Simulation summary

TiTaAg2 (P-6m2, no. 187); DFT (PBEsol); resistivity times mean free path, ρλ (along c): 14.74 10⁻¹⁶ Ω m²; Poisson's ratio (Hill average): 0.358; longitudinal speed of sound in a polycrystal: 4.322 km/s; transverse speed of sound in a polycrystal: 2.032 km/s; elastic Debye temperature: 266.1 K